First-principles data

Task: estimate the r2SCAN result for C1 Ge2 Si1 in P-4m2, no. 115 (+2% biaxial strain in the (100) plane).
Answer: volume 16.9 Å³/atom